DFT results

compound  symmetry  case  theory  remark  net magnetic moment μ [Bohr magnetons per atom]  measured
Cr-Fe-Pd compound CrFe2Pd8  C2/m  -  HSE06 hybrid DFT  not the ground state  1.16  -
Pu-Ni-Sn compound Pu2Ni2Sn  P4/mbm  (1 0 0) face, 3.5-Å-thick slab  r2SCAN meta-GGA  not the ground state  2.22  -
Fe-Co-Al compound Fe2Co2Al7  C2/m  (0 1 0) face, 11.1-Å-thick slab  HSE03  -  0.63  -
ZnMoF6  C2/m  sheet, 1 layer  HSE03  -  0.25  -
TaTi2O6  P42/mnm  -  HSE06 hybrid DFT  -  0.11  -
Ta-V-Pt-Ni compound TaVPt4Ni2  C222  -  r²SCAN+rVV10  -  0.10  -
Ti4TaCo5  P4/mmm  -  BEEF-vdW  -  0.53  -
manganese nickel oxide (Mn2NiO8)  P-3  -  r²SCAN+rVV10  -  0.18  -
Zr-Co-Ni compound ZrCo2Ni4  I4/mmm  -  HISS  -  0.67  -
MnAl4  -  (110) film, about 9 Å thick ({210} on the underlying cubic axes)  DFT (PBEsol)  -  0.41  -
γ′-Ni3Al  Pm-3m  -  vdW-DF2  -  0.16  saturation moment per atom 0.0563 μB (magnetization measurement)
Ce-Pt-Zn compound CePtZn  Pnma  (0 0 1) face, 4.0-Å-thick slab  DFT (PBEsol)  -  0.34  -
Hf2MnAu9  P4/mmm  -  DFT-LDA  -  0.37  -
V-Fe-Pt-Pd compound VFePtPd  I-4m2  (1 0 0) face, 5.6-Å-thick slab  r²SCAN+rVV10  doubtful  1.19  -
Ru-Ir-Co compound Ru4Ir4Co  -  thin film exposing the (100) face, ~8 Å thick, indexed on the ordered crystal's axes, outermost Ir replaced by Cu  DFT (PBEsol)  -  0.12  -
Pt-Ni-Ga compound Pt4NiGa  Cmmm  (0 1 0) face, 11.1-Å-thick slab  DFT (PBEsol)  -  0.19  -
Co-Cu compound CoCu6  R-3m  -  BEEF-vdW  -  0.22  -
cesium vanadium iodide (CsVI3)  P6_3/mmc  -  r²SCAN+D3(BJ)-ATM  not the ground state  0.60  -
MnFe2PdNi2  P4mm  -  HSE06 hybrid DFT  -  2.05  -
MgCd2CuO4  Cmmm  -  TPSS  -  0.13  -
CmAs  -  thin film exposing the (001) face, thickness t ≈ 12 Å  HISS  -  3.50  -
η-manganese(II) nitride  -  -  DFT (PBEsol)  not the ground state  1.30  -
manganese titanium oxide (Mn2Ti3O8)  C2/m  -  r2SCAN meta-GGA  not the ground state  0.77  -
KPrTe4  P4/nbm  (100) surface, 10.2 Å film  DFT (PBEsol)  -  0.33  -